| compound | system | method | remark | result |
|---|---|---|---|---|
| SiOCH model surface of methylated a-SiO₂ (2.8 Si-CH₃/nm², 1.4 OH/nm²) | reaction Ru(tmm)(CO)3 → Ru(tmm)(CO)2* + CO (Ru(tmm)(CO)3 = tricarbonyl(trimethylenemethane)ruthenium) at a full inhibitor layer of benzoic acid (bound by PhCOOH + OH* → C7H5O2* + H2O; 0.7 per nm²), 1.45 nm² surface unit cell, gas-phase pressure of 10 Pa | transition-state theory on ωB97M-V//r2SCAN+rVV10 | not checked against measurements; one patch of a glass that a learned potential made; the slab may have a lower form; with estimated vibrations | log10 of the site-normalised net rate (s⁻¹) at 150 °C, parallel reactions not considered -12.0; log10 of the site-normalised net rate (s⁻¹) at 250 °C, parallel reactions not considered -9.8; log10 of the site-normalised net rate (s⁻¹) at 350 °C, parallel reactions not considered -8.3 |
| amorphous Al₂O₃ with 7.2 OH/nm² | reaction Zr(NMe2)4 → Zr(NMe2)3* + NMe2* (Zr(NMe2)4 = tetrakis(dimethylamido)zirconium), 1.11 nm² surface unit cell, gas-phase pressure of 10 Pa | transition-state theory on optB88-vdW//r2SCAN+rVV10 | r2SCAN+rVV10 missed its lab check on sticking probabilities; crowded by its periodic images; includes a surface proton's move; one patch of a glass that a learned potential made; other bonds change too; the product can fall back, so it assumes a further step that takes 1 s; the saddle may be that of another motion; the slab has a lower form; with estimated vibrations | log10 of the site-normalised net rate (s⁻¹) at 150 °C, parallel reactions not considered -8.3; log10 of the site-normalised net rate (s⁻¹) at 250 °C, parallel reactions not considered -7.2; log10 of the site-normalised net rate (s⁻¹) at 350 °C, parallel reactions not considered -9.1; log10 of the site-normalised net rate (s⁻¹) at 450 °C, parallel reactions not considered -10.8 |
| (2×1) oxygen-covered W(110) surface (½ ML in threefold sites) | reaction aniline → NHPh* + H* (by N-H scission, on the surface's metal atoms), 1.13 nm² surface unit cell, gas-phase pressure of 10 Pa | transition-state theory on r2SCAN+rVV10 | this method missed its lab check on sticking probabilities; assumes that the H is carried off; with estimated vibrations | log10 of the site-normalised net rate (s⁻¹) at 150 °C, parallel reactions not considered 1.7; log10 of the site-normalised net rate (s⁻¹) at 250 °C, parallel reactions not considered 2.0; log10 of the site-normalised net rate (s⁻¹) at 350 °C, parallel reactions not considered 1.5; log10 of the site-normalised net rate (s⁻¹) at 450 °C, parallel reactions not considered 1.2 |
| Ru(0001) (clean surface) | reaction C6H9* + H2O → hexyne + OH* at a full inhibitor layer of 3-hexyne (bound by hexyne → C6H9* + ½ H2; 3.2 per nm²), 1.57 nm² surface unit cell, gas-phase pressure of 10 Pa | transition-state theory on rev-vdW-DF2//r2SCAN+rVV10 | r2SCAN+rVV10 missed its lab check on layers' densities and losses; a higher saddle may lie on the way; the loss may only thin the layer | log10 of the site-normalised net rate (s⁻¹) at 150 °C, parallel reactions not considered -16.8; log10 of the site-normalised net rate (s⁻¹) at 250 °C, parallel reactions not considered -12.1; log10 of the site-normalised net rate (s⁻¹) at 350 °C, parallel reactions not considered -8.9; log10 of the site-normalised net rate (s⁻¹) at 450 °C, parallel reactions not considered -6.6 |
| amorphous Si₃N₄ with surface densities of 4.3 NH₂ and 4.3 NH per nm² | reaction Ru(tmm)(CO)3 → Ru(tmm)(CO)2* + CO (Ru(tmm)(CO)3 = tricarbonyl(trimethylenemethane)ruthenium) at a full inhibitor layer of butyltrihydroxysilane (bound by Si(nBu)(OH)3 + NH2* → SiC4H11O3* + NH3; 3.4 per nm²), less one molecule per cell,, 1.16 nm² surface unit cell, gas-phase pressure of 10 Pa | transition-state theory on r2SCAN+rVV10 | not checked against measurements; its edge-sharing tetrahedra may be unusually reactive; one patch of a glass that a learned potential made; the reference layer relaxed to a lower form; the slab has a lower form; with estimated vibrations | log10 of the site-normalised net rate (s⁻¹) at 150 °C, parallel reactions not considered -18.5; log10 of the site-normalised net rate (s⁻¹) at 250 °C, parallel reactions not considered -15.0; log10 of the site-normalised net rate (s⁻¹) at 350 °C, parallel reactions not considered -12.6 |